B3N2Sb (space group R32) by r2SCAN+rVV10 -> calculated density 3.463 g/cm^3, average nearest-neighbour interatomic distance 1.588 Å, length of lattice vector a 4.390 Å, unit-cell edge length c 31.40 Å, avg. NN distance at the Sb site (3 neighbors) 2.272 Å